{"formula": "NbSb2 (001) on top of Zr3GeO8 (001)", "xc": "r2SCAN+rVV10 with HSE06 band edges", "remark": "this method failed a lab check: a barrier's change between two metals on one substrate", "Schottky barrier height for electrons [eV]": 1.24, "Schottky barrier height for holes [eV]": 4.48}
{"formula": "Y2BiO2 (103) on top of KYS2 (10-14)", "xc": "r2SCAN+rVV10 with HSE06 band edges", "remark": "this method failed a lab check: a barrier's change between two metals on one substrate", "Schottky barrier height for electrons [eV]": 0.39, "Schottky barrier height for holes [eV]": 2.87}
{"formula": "amorphous SiO2/Mn3Ca interface", "xc": "r²SCAN", "remark": "a learned potential made the glass", "EWF [eV]": 2.968, "work function of the separated electrode [eV]": 2.572, "work per unit area to separate the interface without relaxation [J/m2]": 2.170}
{"formula": "Li2Se (111) deposited on YOF (0001)", "xc": "r2SCAN+rVV10 with HSE06 band edges", "valence-band edge of the film above that of the substrate [eV]": 2.85, "conduction-band edge of the film above that of the substrate [eV]": -0.13}
{"formula": "hexagonal C (0001) deposited on Zr (0001)", "xc": "r2SCAN+rVV10", "work of separation [J/m2]": 1.76, "d_min (film–substrate) [Å]": 2.36, "work function difference (film minus the substrate) [eV]": -0.11}
{"formula": "cubic La (100) deposited on monoclinic HfZrO4 (001) [ferroelectric hafnia (100)]", "xc": "r2SCAN+rVV10", "d_min (film–substrate) [Å]": 2.41, "interface dipole potential [eV]": -1.11}
{"formula": "AlGaAs2 (001) [zincblende (100)] deposited on AlAs (100), coincidence cell 2", "xc": "r2SCAN+rVV10", "remark": "not checked against measurements", "valence-band edge of the film above that of the substrate [eV]": 0.27, "conduction-band edge of the film above that of the substrate [eV]": -0.03}
{"formula": "LaNi5 on top of GaN (000-1)", "xc": "r2SCAN with HSE06 band edges", "remark": "this method failed its lab check", "Schottky barrier height for electrons [eV]": 1.34, "Schottky barrier height for holes [eV]": 1.82}
{"formula": "amorphous P0.7Si0.3O2.35 on Si3Ge", "xc": "dielectric-dependent PBE0", "remark": "a learned potential made the glass; this method failed its lab check", "calculated band gap of the dielectric [eV]": 9.708}
{"formula": "Tm on top of ZnSe (110)", "xc": "r2SCAN with HSE06 band edges", "remark": "this method failed a lab check: a barrier's change between two contacts on one III–V crystal; this method failed a lab check: a barrier's change between two nitrides or other such compounds on Si or Ge; 4f levels left out", "Schottky barrier height for electrons [eV]": 0.10, "Schottky barrier height for holes [eV]": 2.19}
{"formula": "GeF2 (100) deposited on tetragonal ZrO2 (001)", "xc": "r2SCAN+rVV10", "work of separation [J/m2]": 1.13, "d_min (film–substrate) [Å]": 1.89, "interface dipole potential [eV]": 0.31}
{"formula": "VNi2Ga on top of AlGaSb2 (001)", "xc": "r²SCAN", "interfacial energy per unit area (γ_int) [J/m2]": 0.72}
{"formula": "Ca3Ru on amorphous ZrO2", "xc": "r2SCAN with HSE06 band edges", "remark": "a learned potential made the glass; doubtful", "Schottky barrier height for holes [eV]": 4.411}
{"formula": "Co3Fe on amorphous ZrO2", "xc": "r2SCAN with HSE06 band edges", "remark": "a learned potential made the glass; doubtful", "Schottky barrier height for holes [eV]": 3.621}
{"formula": "Cmc21 Bi2SiO5(110) on Pnnm PtO2(010)", "xc": "r2SCAN+rVV10", "work of separation [J/m2]": 1.03, "d_min (film–substrate) [Å]": 2.00, "interface dipole potential [eV]": -2.40}
{"formula": "CaCN2 (01-12) deposited on Bi2Se3 (0001)", "xc": "r2SCAN+rVV10", "work of separation [J/m2]": 0.33, "d_min (film–substrate) [Å]": 3.16, "interface dipole potential [eV]": -0.03}
{"formula": "LiAlGe (110) deposited on SrMg2Bi2 (0001)", "xc": "r2SCAN+rVV10", "work of separation [J/m2]": 0.87, "d_min (film–substrate) [Å]": 2.61, "interface dipole potential [eV]": 0.26}
{"formula": "Tm on 6H-SiC(000-1)", "xc": "r²SCAN", "interfacial energy per unit area (γ_int) [J/m2]": 1.03}
{"formula": "LaZn on top of Si (111)", "xc": "r²SCAN", "interfacial energy per unit area (γ_int) [J/m2]": 0.00}
{"formula": "TiN (001)/zircon-structured HfSiO4 (101)", "xc": "r2SCAN+rVV10", "separation between the metal and substrate slabs [Å]": 2.09}
{"formula": "amorphous HfO2/crystalline Zr3TaC4 interface", "xc": "r2SCAN with HSE06 band edges", "remark": "a learned potential made the glass; doubtful", "Schottky barrier height for holes [eV]": 3.917}
{"formula": "VRh3 (100) deposited on cubic PbTiO3 (100)", "xc": "r2SCAN+rVV10", "remark": "this method failed a lab check: work of separation", "work of separation [J/m2]": 3.41}
{"formula": "V2AlC (0001) deposited on cubic GeTe (111)", "xc": "r2SCAN+rVV10", "d_min (film–substrate) [Å]": 2.54, "interface dipole potential [eV]": 1.02}
{"formula": "Ta2N (0001) deposited on FeSn2 (110)", "xc": "r2SCAN+rVV10", "work of separation [J/m2]": 3.67, "d_min (film–substrate) [Å]": 2.72, "work function difference (film minus the substrate) [eV]": 0.41}